Crystal; Space group; Method; Hole mass (harmonic mean over directions) [m_e]
Ag4AlGaB2S8; C2, #5; r2SCAN; 0.904